PdCoGe2Si2 in R3m, no. 160, (11-20) surface plane, 4.0 Å thick film
functional: r2SCAN+rVV10
WF: 4.6 eV

W4Ta5 in I4/mmm, no. 139, (1 1 0) surface plane, 13.7 Å thick film
functional: DFT (r2SCAN)
WF: 4.9 eV

Ni2SrSi2 in I4/mmm, no. 139, (1 0 1) surface plane, 11.2 Å thick film
functional: rMS-RPBEl
WF: 4.2 eV

Ni2HfAs2 in P-3m1, no. 164, (11-20) surface plane, 7.9 Å thick film
functional: hybrid DFT (HSE06)
WF: 4.7 eV

ordered W0.5Mo0.5Ge2 in P4/mmm, no. 123, (1 1 0) surface plane, 7.0 Å thick film
functional: r2SCAN+SOC
WF: 4.4 eV

Zn2Au4YMg in R-3m, no. 166, (11-20) surface plane, 11.2 Å thick film
functional: hybrid DFT (HSE06)
WF: 4.2 eV

SnPdLa in Pnma, no. 62, (0 0 1) surface plane, 15.8 Å thick film
functional: hybrid DFT (HSE06)
WF: 3.0 eV

Co2GdB2, (101) film, ~10 Å thick, outermost Co replaced by Ir
functional: DFT (PBEsol)
WF: 5.1 eV

HfTi2C2N in I4mm, (110) surface, 4.4 Å film
functional: HSE03+SOC
remark: doubtful
WF: 3.0 eV

Bi2NiO6 in P42/mnm, no. 136, (0 0 1) surface plane, 14.7 Å thick film
functional: hybrid DFT (HSE06)
remark: doubtful
WF: 5.8 eV

CaAg2Ga in Pnma, (100) surface, 3.9 Å film
functional: DFT (r2SCAN)
WF: 2.8 eV

Y4ScAg5 in P4/mmm, (101) surface, 10.3 Å film
functional: HSEsol
WF: 3.5 eV

In2ZnRh2 in P4/mbm, no. 127, (1 0 0) surface plane, 13.0 Å thick film
functional: vdW-DF2
WF: 4.2 eV

NbHfS2Te2 in P2/m, no. 10, sheet, 2L
functional: HSE06+D3(BJ)
WF: 4.8 eV

AlTi in R-3m, no. 166, (0001) surface plane, 9.1 Å thick film
functional: r2SCAN+D3(BJ)-ATM
WF: 4.4 eV

InPd3 in Pm-3m, no. 221, (3 1 1) surface plane, 6.0 Å thick film
functional: HISS
WF: 4.6 eV